Simulation summary

r2SCAN predicts that Cl substituting for B (8-fold site) in CaW2B6 (Immm) (1 in 18) has an a-axis lattice constant of 3.104 Å, a b-axis length of 7.352 Å, a lattice parameter c of 8.542 Å, an average nearest-neighbor distance at the 2-coordinate dopant site of 2.268 Å and a volumetric strain based on volume per atom of 4.201 %.

r2SCAN predicts that monoclinic MoCrAs₂P₂ (Cm) has a ρ of 6.715 g/cm3, a mean NN distance of 2.416 Å, an a-axis lattice constant of 8.632 Å, a b-axis length of 3.187 Å, a lattice parameter c of 7.444 Å and an interaxial angle β in the conventional cell of 119.7 °.

r2SCAN predicts that a (010) slab of monoclinic BaC₂ (C2/c) (9.4 Å thick) has an ionization energy of 4.2 eV.

HSE06 gives a (101̄0) slab of hexagonal TiFeP (P6̄2m) (5.1 Å thick) a magnetization M of 0.8 μB per atom.

r2SCAN gives a (100) slab of orthorhombic RbCuO₂ (Cmcm) (4.9 Å thick) an electron affinity (EA) of 1.7 eV.

r2SCAN predicts that Ru3Ir (Pmmn) has an a-axis lattice constant of 4.293 Å, a b-axis length of 5.431 Å, a lattice parameter c of 4.708 Å, a ρ of 14.99 g/cm3, a mean NN distance of 2.656 Å and a separation of the closest pair of atoms of 2.653 Å.

r2SCAN gives B8P6SbAs (Amm2) a mh* (harmonic average over directions) of 0.266 m₀ and a mixing energy relative to B₄P₃As and B₄P₃Sb in the I4̄2m structure of 7.571 meV per atom.

r2SCAN+rVV10 gives a neutral vacancy on the chromium sublattice (site 3 of 3) in monoclinic CsCr₅S₈ (C2/m) (28-atom simulation cell) (remark: not the ground state) a total magnetic moment per cell of 24 μB and a maximum local spin moment of 2.855 μB.

r2SCAN+D3(BJ) gives trigonal NbW₃S₅Se₃ (P3m1) an a-axis lattice constant of 3.253 Å and a lattice parameter c of 25.16 Å.

r2SCAN+D4 predicts that Ga substituting for Zn in BeZnTe2 (I-42d) (1 in 8) has a substitution energy E_sub of 1.4 eV.

HSE06 predicts that hexagonal CaY₃ (P6₃/mmc) (remark: doubtful: it includes the strain energy of another functional's geometry) has a ΔEf of 0.1 eV atom⁻¹.

PET-OMat-S (machine-learned potential) predicts that a (110) slab of cubic ScCoPtGa (F4̄3m) (6.5 Å thick) has a surface formation energy of 1.3 J/m².

r2SCAN predicts that Co substituting for Fe in Zr2Nb3Fe (R-3m) (1 in 4) has a substitution energy E_sub of -0.4 eV.

r2SCAN predicts that Sr4Al3Ga3 (Amm2) has an average nearest-neighbor distance around Al (CN = 2) of 2.556 Å.

rev-vdW-DF2 predicts that a 2D form of monoclinic Hf₃TaS₂Se₆ (P2/m) (1-layer) has an E_vac − EF of 5.1 eV.

PBEsol gives a (110) slab of monoclinic Nb₅V (C2/m) (6.1 Å thick) an average DOS within approximately ±0.2 eV of the Fermi level of 1.358 states/eV per atom.

r2SCAN predicts that a (001) thin film of ScIrAl₂ (slab thickness of about 14 Å, indexed in the ordered cell, Al atoms nearest the surface replaced with Ga) has an average DOS within approximately ±0.2 eV of the Fermi level of 0.508 states/eV per atom.

r2SCAN gives a (100) slab of orthorhombic ordered In₀.₂Ga₀.₆Al₀.₂P (Imm2) (5.9 Å thick) a surface formation energy of 0.9 J/m².

HSE06 gives the (110) surface of Co3Cu2Al8 (Cmmm) (6.5 Å film) (remark: doubtful: it includes the strain energy of another functional's geometry) a surface formation energy of 1.5 J/m².

PBEsol predicts that a (100) slab of tetragonal Sr₂CuGe₂O₇ (P4̄2₁m) (4.1 Å thick) has an ionization energy of 4.9 eV.

r2SCAN predicts that orthorhombic Au₄InSb₃ (Cmmm) has a ρ of 11.43 g/cm3, a mean NN distance of 2.841 Å and an average nearest-neighbor distance around In (CN = 6) of 2.850 Å.

vdW-DF3-opt1 predicts that a (100) slab of tetragonal HfCuGe₂ (P4/nmm) (5.6 Å thick) (remark: doubtful: it includes the strain energy of another functional's geometry) has a surface formation energy of 1.9 J/m².

HISS gives Y substituting for Sc in ScIn3S6 (P21/m) (1 in 4) a calculated largest energy gap near the Fermi level of 2.503 eV and a calculated energy separation between the highest filled and lowest empty states of 2.503 eV.

PBEsol gives monoclinic ordered Hf₁.₅Zr₆.₅WP₉ (C2) (two widely spaced dopants) an average DOS within approximately ±0.4 eV of the Fermi level of 0.545 states/eV per atom.

r2SCAN predicts that orthorhombic Ti₃MoZn₂ (Cmmm) has an average volume per atom of 15 Å3/atom.

PBEsol+DMFT predicts that tetragonal La₂MnCo₃As₄ (P4̄m2) (remark: not the ground state) has a largest local d moment surviving at long times in the paramagnet of 3.436 μB and a largest instantaneous d-shell magnetic moment of 3.603 μB.

mBEEF predicts that tetragonal Cs₄SnPb₃Br₁₂ (I4/m) has a mh* (harmonic average over directions) of 0.215 m₀.

HSE06 predicts that neutral hydrogen at an interstitial site in monoclinic MnGeCl₄ (C2/m) (36-atom simulation cell) has a calculated largest energy gap near the Fermi level of 3.960 eV, a calculated energy separation between the highest filled and lowest empty states of 0.141 eV, a total magnetic moment per cell of 29 μB and a maximum local spin moment of 4.562 μB.

HSE06 gives silicon at the aluminum position in rhombohedral Sc₃Zn₈Al (R3m) (site fraction 1/4) (remark: doubtful) a substitution energy E_sub of 0.5 eV.

PBEsol predicts that a (112̄0) slab of trigonal CeAl₂Ge₂ (P3̄m1) (8.5 Å thick) (remark: doubtful) has a spin polarisation in the vicinity of the Fermi level of 61.44 %.

HSE06 predicts that the (110) surface of Fe3RhCo2 (P4/mmm) (6.0 Å film) has an E_vac − EF of 4.6 eV.

r2SCAN+rVV10 predicts that vanadium at the zinc position (site 1 of 3) in rhombohedral Cd₃HgZn₃Te₇ (R3m) (site fraction 1/9) (remark: doubtful: it includes the strain energy of another functional's geometry) has a substitution energy E_sub of 0.8 eV.